DFT results

## silylated SiO2 (α-cristobalite, (101) face) with 2.4 –OSi(CH₃)₃ and 2.4 residual OH per nm², surface Si atom (bonded to O and 2 C, and to C of the adsorbate; 1.4 Å below the adsorbate-free surface's top heavy atom) beside reacted 3-hexyne (turned into C7H13 (with CH3 from the slab, on Si)), θ = 0.61 nm⁻²
PBEsol ΔSCF on r2SCAN+rVV10 geometries results
remark: its lab check passed, but had no case like this; one of several forms of this termination; other products may be lower
Si 2p3/2 BE (vs. E_vac of the adsorbate-free surface, one-point calibration to experiment): 105.35 eV
Si 2p3/2 binding energy shift relative to the substrate peak: -2.23 eV

## H/Si(111) (1 ML, one H on each top Si)
r2SCAN ΔSCF on r2SCAN+rVV10 geometries results
binding energy Eb of the 2p3/2 level of interior silicon approximately 4 Å deep (with respect to the vacuum level, aligned to one measured peak): 103.99 eV

## (111)-oriented CoSi2 with a bare surface ending in the atomic planes Si, Co, Si, surface Si atom (bonded to 3 Co and 3 Si, and to F of the adsorbate; level with the adsorbate-free surface's top heavy atom) beside reacted SF6 (split into F3S (on Co) and 3 × F (on Si)), θ = 0.91 nm⁻²
RPBE ΔSCF on r2SCAN+rVV10 geometries results
remark: its lab check passed, but had no case like this; other products may be lower
silicon 2p3/2 electron binding energy below the Fermi level after calibration against a single experimental peak: 100.22 eV
Si 2p3/2 binding energy shift relative to the substrate peak: 0.73 eV

## non-crystalline Si3N4 functionalized with NH2 at 4.3 groups/nm² and NH at 4.3 groups/nm², surface Si atom (bonded to 4 N, and to F of the adsorbate; 1.8 Å below the adsorbate-free surface's top heavy atom) beside reacted XeF2 (split into Xe (with no bond to the surface) and 2 × F (on Si)), θ = 0.86 nm⁻²
r2SCAN ΔSCF on r2SCAN+rVV10 geometries results
remark: its lab check passed, but had no case like this; one small patch, and a learned potential made the glass; the surface is metastable, as it has a lower form; other products may be lower
Si 2p3/2 BE (vs. E_vac of the adsorbate-free surface, one-point calibration to experiment): 105.55 eV
Si 2p3/2 binding energy shift relative to the substrate peak: 0.32 eV
initial-state part of BE(Si 2p3/2) − BE(substrate Si 2p3/2): 0.22 eV
relaxation contribution to the Si 2p3/2 chemical shift with respect to the substrate peak: 0.10 eV

## adsorbate-free Mo (110) facet, Si atom (in SiH3; bonded to 3 H, and to 3 Mo of the surface) of the adsorbed product of the step SiH4 → SiH3* + H*, θ = 0.89 nm⁻²
PBEsol ΔSCF on r2SCAN+rVV10 geometries results
remark: its lab check passed, but had no case like this; the product may have lower forms
silicon 2p3/2 electron binding energy below the Fermi level after calibration against a single experimental peak: 99.78 eV

## bare C54-TiSi2(001), surface Si atom (bonded to H, 3 Ti and 2 Si; 0.1 Å above the adsorbate-free surface's top heavy atom) beside reacted HCl (split into Cl (on Ti) and H (on Si and Ti)), coverage 0.64 per nm²
PBEsol ΔSCF on r2SCAN+rVV10 geometries results
remark: its lab check passed, but had no case like this; the thin slab distorts; the surface is metastable, as it has a lower form; includes a rearrangement of the slab; other products may be lower
silicon 2p3/2 electron binding energy below the Fermi level after calibration against a single experimental peak: 99.57 eV
Si 2p3/2 binding energy shift relative to the substrate peak: 0.41 eV

## Si0.5Ge0.5(100)-(2×1) with the dangling bond of every dimer atom saturated by one H, Si atom (in Cl2Si; bonded to 2 Cl, and to Si and Ge of the surface) of reacted SiCl2 (inserted into a surface Ge-Si bond), θ = 0.82 nm⁻²
r2SCAN ΔSCF on r2SCAN+rVV10 geometries results
remark: its lab check passed, but had no case like this; one random arrangement of the alloy; other products may be lower
Si 2p3/2 BE (vs. E_vac of the adsorbate-free surface, one-point calibration to experiment): 105.91 eV
Si 2p3/2 binding energy shift relative to the substrate peak: 1.95 eV
initial-state part of BE(Si 2p3/2) − BE(substrate Si 2p3/2): 1.33 eV
relaxation contribution to the Si 2p3/2 chemical shift with respect to the substrate peak: 0.62 eV

## bare monoclinic-phase ZrO2 (-111) substrate, Si atom (in SiH3; bonded to 3 H, and to O of the surface) of reacted SiH4 (split into SiH3 (on O) and H (on Zr)), θ = 0.75 nm⁻²
PBEsol ΔSCF on r2SCAN+rVV10 geometries results
remark: its lab check passed, but had no case like this; other products may be lower
Si 2p3/2 BE (vs. E_vac of the adsorbate-free surface, one-point calibration to experiment): 105.64 eV

## clean NiSi(010) surface (indexed in Pnma with b as the shortest axis), surface Si atom (bonded to 4 Ni and Si, and to C of the adsorbate; level with the adsorbate-free surface's top heavy atom) beside intact adsorbed HCOOH, θ = 0.89 nm⁻²
r2SCAN ΔSCF on r2SCAN+rVV10 geometries results
remark: its lab check passed, but had no case like this; the thin slab distorts; the surface is metastable, as it has a lower form
silicon 2p3/2 electron binding energy below the Fermi level after calibration against a single experimental peak: 99.20 eV
Si 2p3/2 binding energy shift relative to the substrate peak: -0.37 eV
initial-state part of BE(Si 2p3/2) − BE(substrate Si 2p3/2): -0.36 eV
relaxation contribution to the Si 2p3/2 chemical shift with respect to the substrate peak: -0.01 eV

## adsorbate-free Ru (0001) facet, Si atom (in SiH; bonded to H, and to 3 Ru of the surface) of reacted SiH2 (split into SiH (on Ru) and H (on Ru)), θ = 0.99 nm⁻²
PBEsol ΔSCF on r2SCAN+rVV10 geometries results
remark: its lab check passed, but had no case like this; other products may be lower
silicon 2p3/2 electron binding energy below the Fermi level after calibration against a single experimental peak: 98.95 eV

## fluorinated monoclinic HfO2(001) with 7.6 × 10¹⁴ bridging F atoms/cm², Si atom (in C3H9Si; bonded to 3 C, and to O of the surface) of reacted SiMe3Cl (split into C3H9Si (on O) and Cl (on Hf)), θ = 0.95 nm⁻²
r2SCAN ΔSCF on r2SCAN+rVV10 geometries results
remark: its lab check passed, but had no case like this; one of several forms of this termination; the surface is metastable, as it has a lower form; other products may be lower
Si 2p3/2 BE (vs. E_vac of the adsorbate-free surface, one-point calibration to experiment): 106.40 eV